Simulation summary

Compound, Space group, Theory, Calculated band gap [eV]
trigonal GaAl5P6 (gallium aluminum phosphide), "P3m1, no. 156", HSE06, 2.2
monoclinic SrV2O6 (strontium vanadium oxide), "C2/m, no. 12", DD-PBE0+SOC, 5.7
trigonal Ge2O, "P-3m1, no. 164", HSE06, 0.0
hexagonal Ti4RuAlC2 (titanium ruthenium aluminum carbide), "P-6m2, no. 187", r²SCAN, 0.0